First-principles data

Pt5ZnSe (P4/mmm) was studied in HSE06, where its atomic volume equals 15.8 Å³ per atom.

Within PET-OMat-S (machine-learned potential), Al₅PAs₂Sb₂ (Imm2, no. 44) is found to have an atomic volume of 25.4 Å³ per atom.

Within PET-MAD-S 1.6 (machine-learned potential), CuPt-ordered GaAlAs2 (R3m) is found to have an atomic volume of 22.9 Å³ per atom.

Within PBEsol, TaNb₃N₄ (Cm, no. 8) is found to have an atomic volume of 10.7 Å³ per atom.

Within SOGGA, WRuCu₂ (I4/mmm, no. 139) is found to have an atomic volume of 12.9 Å³ per atom.

Within PBEsol, ScZr₃N (Pm3̄m, no. 221) is found to have an atomic volume of 18.4 Å³ per atom.

Within r2SCAN+D3(BJ)-ATM+SOC, TlMgRhI₆ (P312, no. 149) is found to have an atomic volume of 37.4 Å³ per atom.

Co₂AlGe₂ (P3̄m1, no. 164) (-1% biaxial strain in the (0001) plane) was studied in PET-OMat-S (machine-learned potential), where its atomic volume equals 13.5 Å³ per atom.

Within CHGNet 0.3.0 (machine-learned potential), Pt₈NiPd (P4/m, no. 83) (+1.6% biaxial strain in the (001) plane) is found to have an atomic volume of 15.4 Å³ per atom.

Within HSE06, Nb₆Cu₃Ag (Amm2, no. 38) (-1.5% biaxial strain in the (010) plane) is found to have an atomic volume of 15.9 Å³ per atom.

Within BEEF-vdW, HfTe₄ (P4/mcc, no. 124) is found to have an atomic volume of 32.7 Å³ per atom.

HfTi₂Ru₃Al₆ (Imm2, no. 44) was studied in vdW-DF3-opt1, where its atomic volume equals 14.7 Å³ per atom.